AlB4N5 [I-4], at 2 GPa by HSE06 => calculated band gap 5.4 eV
MgVGe [P4/nmm], at 4 GPa by HSE06 => calculated band gap 0.0 eV
PbHgSn2Se4 [No. 12] by vdW-DF3-opt2 => calculated band gap 0.0 eV
As2SeSBr2 [Pm] by HSE03 => calculated band gap 1.5 eV
Fr2KBiH2F4 [No. 139] by HSE06 => calculated band gap 3.2 eV
LiH2I [P21/m] by DD-r2SCANH => calculated band gap 7.2 eV
AlB3N4 [No. 115] by mBEEF => calculated band gap 4.1 eV
rutile TiO2 [P42/mnm], +5.4% shear strain between [110] and [001] by r2SCAN+D3(BJ)-ATM => calculated band gap 2.2 eV [experiment: unstrained TiO2 (rutile, P42/mnm): band gap = 3.06 eV (298 K, stated as direct)]
cubic perovskite CsCaBr3 [No. 221], -0.5% strain applied along the [001] axis by r2SCAN+D3(BJ) => calculated band gap 5.3 eV
Sc2CuAgSn2S6 [No. 8], -1% strain applied along the [100] axis by r2SCAN+SOC => calculated band gap 1.0 eV
LuNi4Au [F-43m] by HSE06 => calculated band gap 0.0 eV
SrInCuS3 [No. 63] by r2SCAN => calculated band gap 0.9 eV
Ti2TaCd [No. 225] by PBEsol => calculated band gap 0.0 eV
Sc3Pt2Al [No. 71] by SOGGA => calculated band gap 0.0 eV
ZrAuAl [No. 194], [11-20] axis strained by +3%, remaining dimensions unchanged by HSE06 => calculated band gap 0.0 eV
CaTeF6 [No. 12] by HSE06 => calculated band gap 5.8 eV